Calculated properties

| Formula | Symmetry | System | Functional | Remark | Result |
|---|---|---|---|---|---|
| Ga2SbAs | Cmmm | - | PBEsol+D3(BJ) | doubtful: it includes the strain energy of another functional's geometry | energy of mixing from GaAs and GaSb in the P42/mnm structure 15.00 meV/atom |
| Sc5Fe2Cu | Fmmm | Li substituting for Cu, 1 in 4 | r²SCAN+rVV10+SOC | doubtful: it includes the strain energy of another functional's geometry | substitution energy 1.1 eV |
| NbTeSeI2 | C2/m | 2D slab, 2 ML | MACE-MPA-0+D3(BJ) (machine-learned potential) | - | cleavage energy 0.4 J/m2 |
| Ba2Y2O5 | C2/m | (010) facet, 6.4 Å slab | r2SCAN | - | electron affinity 0.9 eV |